DFT results

r2SCAN+rVV10 predicts that a free-standing (001) slab of monoclinic (P21/c) HfO2 with 6 cation layers (2 HF(ads) per side per cell, cell area 26 Å²) (remark: not checked against measurements; sensitive to the arrangement of H) has an effective coordination number in cation layer 1 (counted from the face with the higher vacuum level) of 6.8, an effective coordination number in cation layer 2 (counted from the face with the higher vacuum level) of 6.8, an effective coordination number in cation layer 3 (counted from the face with the higher vacuum level) of 6.8, an effective coordination number in cation layer 4 (counted from the face with the higher vacuum level) of 6.8, an effective coordination number in cation layer 5 (counted from the face with the higher vacuum level) of 6.8 and an effective coordination number in cation layer 6 (counted from the face with the higher vacuum level) of 6.8.